DFT results

| compound | space group | system | method | remark | result |
|---|---|---|---|---|---|
| TiN | Fm-3m | large island, one atomic layer thick, on the (100) facet, non-reconstructed, 0 K Wulff shape, step directions considered: [010] and [011] | LDA on rescaled PBEsol geometries | the same calculation in r2SCAN+rVV10 missed its lab check | island shape anisotropy (largest width over smallest width) 1.41; fraction of the island perimeter made up of steps along [010] 100 %; fraction of the island perimeter made up of steps along [011] 0.0 % |
| Cu | Fm-3m | large island, one atomic layer thick, on the (111) facet, non-reconstructed, 0 K Wulff construction using close-packed step edges of type A ((100)-like microfacet) and type B ((111)-like microfacet) plus the open edge running along [11-2] | r2SCAN+rVV10 on rescaled PBEsol geometries | this method missed its lab check | island shape anisotropy (largest width over smallest width) 1.14; fraction of the island perimeter made up of A steps 43 %; fraction of the island perimeter occupied by B steps 51 %; proportion of the island's total edge length formed by [11-2]-oriented open steps 6 % |
| Al | Fm-3m | large monolayer island on the (111) surface, unreconstructed, Wulff shape at 0 K from the A step (close-packed, with a square microfacet), the B step (close-packed, with a triangular microfacet) and the open step along [11-2] | RPBE on rescaled PBEsol geometries | the same calculation in r2SCAN+rVV10 missed its lab check; not converged with the slab's thickness or the k-mesh | island shape anisotropy (largest width over smallest width) 1.05; fraction of the island perimeter made up of A steps 32 %; fraction of the island perimeter occupied by B steps 26 %; proportion of the island's total edge length formed by [11-2]-oriented open steps 42 % |
| Ru | P6_3/mmc | large island, one atomic layer thick, on the (10-10) facet, non-reconstructed, 0 K Wulff shape, step directions considered: [-12-10] and [0001] | DFT (PBEsol) | the same calculation in r2SCAN+rVV10 missed its lab check | island shape anisotropy (largest width over smallest width) 2.81; fraction of the island perimeter made up of steps along [-12-10] 72 %; fraction of the island perimeter made up of steps along [0001] 28 % |